Computed values

PET-MAD-S 1.6 (machine-learned potential) run on InSeS (space group No. 14) finished: G_VRH = 17.48 GPa, isotropic Young's modulus in the Voigt–Reuss–Hill (VRH) scheme = 44.62 GPa, Hill-averaged Poisson ratio = 0.276, polycrystalline P-wave velocity = 3.451 km s⁻¹, speed of sound (shear waves, polycrystal) = 1.919 km s⁻¹, Debye temperature (elastic) = 213.9 K
vdW-DF2 run on Lu4TeS5 (space group No. 6) finished: conduction-band effective mass = 0.71 m₀
mBJ run on Zn2GeSiN4 (space group No. 82) (remark: doubtful) finished: hole effective mass (harmonic mean over directions) = 1.520 m₀
SCAN run on InTiHf2C (space group No. 123) finished: DOS within ~0.2 eV of EF = 0.658 states/eV per atom
AM05 run on Al7AuLa2 (space group No. 115) finished: DOS within ~0.2 eV of EF = 0.285 states/eV per atom
GGA-PBEsol run on Zn2Hg2MgTe5 (space group No. 160) (remark: without LO-TO splitting) finished: highest phonon wavenumber at q = 0 (without LO–TO splitting) = 271 1/cm
TASK run on BiFe2SbO8 (space group No. 71), uniaxially strained by +0.8% along [100] finished: magnetization M = 0.0 μB/atom
r²SCAN run on Al4CuPdSc2 (space group No. 38), constrained to the Y2PdCuAl4 lattice finished: room-temperature resistivity = 30 μΩ cm
OFR2 run on LaIrIn2 (space group Cmcm) finished: cell volume per atom = 23 A^3/atom
PET-MAD-S 1.6 (machine-learned potential) run on TiMgF6 (space group No. 148) finished: lowest optical-branch frequency at the BZ center (negative for an imaginary mode) = -28.62 1/cm
r²SCAN run on Ir2SrAs2 (space group No. 139) finished: E_form = -0.7 eV per atom
revTPSS run on Ge4SSe2Te (space group P4/mmm) finished: E_form = -0.2 eV per atom